Rb2ReCl6 [Fm-3m]
functional: HSE
remark: not the ground state
atomic volume: 29.6 Å³/atom

CoMg₇Zn [P6̄, hexagonal]
functional: r²SCAN
atomic volume: 19.2 Å³/atom

Ti₃CuPt₂ [P4/mmm, tetragonal]
functional: HSE
atomic volume: 14.9 Å³/atom

TaNi₂Ge₃ [P4/mmm, tetragonal]
functional: GGA-PBEsol
atomic volume: 13.8 Å³/atom

MnAu₂Ga [Fm3̄m, cubic]
functional: PET-OMat-S (machine-learned potential)
atomic volume: 16.6 Å³/atom

La2Al4SnSi3 [Amm2]
functional: PET-OMat-S (machine-learned potential)
remark: doubtful: it relaxed to a cell whose proportions differ from the given one's by over 8%
atomic volume: 21.0 Å³/atom

CaSn2O3 [Pnma]
functional: r2SCAN+D3(BJ)
atomic volume: 17.9 Å³/atom

In4Al4N2As5P [Cm]
functional: GGA-PBEsol
atomic volume: 21.3 Å³/atom